First-principles data

monoclinic Hg2TeO4 (#13) by mBJ => direction-averaged hole mass m_h (harmonic mean) 0.904 m_0
orthorhombic Cs4H2FBr (#47) by r²SCAN (remark: doubtful) => direction-averaged hole mass m_h (harmonic mean) 0.911 m_0
tetragonal potassium lithium vanadium oxide (KLi2VO4) (#121) by GGA-PBEsol (remark: doubtful) => direction-averaged hole mass m_h (harmonic mean) 2.728 m_0
tetragonal Pb5SSe4 (#87) by r²SCAN => direction-averaged hole mass m_h (harmonic mean) 0.141 m_0
trigonal Ca4Pb6As6O24BrCl (#147) by DFT-LDA (remark: doubtful) => direction-averaged hole mass m_h (harmonic mean) 1.359 m_0
rhombohedral Cs3Ag3AsP (#160) by PBEsol+D3(BJ) => direction-averaged hole mass m_h (harmonic mean) 1.000 m_0
trigonal rubidium lithium chromium bromide (Rb2LiCrBr6) (#164) by r2SCAN+rVV10 => direction-averaged hole mass m_h (harmonic mean) 1.172 m_0, maximum atom-resolved spin moment 2.945 Bohr magnetons
rhombohedral potassium lithium tantalum oxide (KLiTa2O6) (#146) by GGA-PBEsol (remark: doubtful) => direction-averaged hole mass m_h (harmonic mean) 2.227 m_0
orthorhombic Cu4Bi4Hf2O8SeS3 (#38) by r²SCAN (remark: doubtful) => direction-averaged hole mass m_h (harmonic mean) 0.820 m_0
NaLi2Ba3SbBi2 (Amm2) by BEEF-vdW => direction-averaged hole mass m_h (harmonic mean) 0.203 m_0, excess enthalpy over a mechanical mixture of P-62m Na3Ba3SbBi2 and P-62m Li3Ba3SbBi2 -0.377 meV per atom
Ba5SrTa2N6 (Amm2) by r²SCAN => direction-averaged hole mass m_h (harmonic mean) 1.861 m_0
HfTiSiGeO8 (Imm2) by BEEF-vdW => direction-averaged hole mass m_h (harmonic mean) 1.816 m_0, ω_max(Γ) of the simulation cell 827.9 1/cm
monoclinic BaCaZnNSb (#11) by GGA-PBEsol (remark: doubtful: the gap is so narrow that the bands may be inverted) => direction-averaged hole mass m_h (harmonic mean) 0.204 m_0
H2HgNBr (Pmma) by DFT-LDA => direction-averaged hole mass m_h (harmonic mean) 0.711 m_0, arithmetic mean of the Voigt and Reuss shear moduli 12.74 GPa, polycrystalline Young's modulus (Hill) 35.08 GPa, ω_max(Γ) of the simulation cell 3147 1/cm, isotropic Poisson ratio (VRH) 0.377, polycrystalline longitudinal sound velocity 3.140 km s⁻¹
tetragonal barium strontium titanium oxide (Ba2Sr4TiO8) (#139) by HSE (remark: doubtful) => direction-averaged hole mass m_h (harmonic mean) 0.962 m_0
HfZrTi2S8 (C2/m) by r2SCAN+D3(BJ) => direction-averaged hole mass m_h (harmonic mean) 0.653 m_0
Sr2Y2Au2SeS5 (Pm) by r²SCAN (remark: doubtful) => direction-averaged hole mass m_h (harmonic mean) 0.754 m_0
tetragonal strontium calcium copper oxide (SrCaCu4O4) (#119) by r²SCAN => direction-averaged hole mass m_h (harmonic mean) 0.717 m_0, excess enthalpy over a mechanical mixture of I41/amd SrCu2O2 and I41/amd CaCu2O2 6.771 meV per atom
monoclinic ZrSSe (#10), ultrathin sheet, 2 ML by r2SCAN+D3(BJ) => direction-averaged hole mass m_h (harmonic mean) 0.218 m_0
trigonal Ge2Bi2S5 (#164) by TPSS => direction-averaged hole mass m_h (harmonic mean) 0.394 m_0
monoclinic barium bismuth niobium oxide (Ba2BiNbO6) (#12) by mBEEF (remark: doubtful) => direction-averaged hole mass m_h (harmonic mean) 0.374 m_0
monoclinic silver vanadium fluoride (AgVF6) (#12) by GGA-PBEsol (remark: doubtful) => direction-averaged hole mass m_h (harmonic mean) 1.580 m_0
hexagonal Na2SeS (#186) by mTASK => direction-averaged hole mass m_h (harmonic mean) 1.141 m_0
InAl2P2As (Cm) by GGA-PBEsol => direction-averaged hole mass m_h (harmonic mean) 0.266 m_0, arithmetic mean of the Voigt and Reuss shear moduli 38.82 GPa, polycrystalline Young's modulus (Hill) 99.38 GPa, isotropic Poisson ratio (VRH) 0.280, empirically estimated Vickers hardness 5.862 GPa